## substitutional Mn on the Al site at the Σ5 (210)[001] symmetric tilt grain boundary in L1₂-ordered Al$_{3}$Sc, substitutional at an Al site 1.3 Å from the GB plane, one solute per 1.12 nm²
DFT-r2SCAN results
remark: not checked against measurements
segregation energy from a substitutional site in bulk Al3Sc (negative if bound): -0.04 eV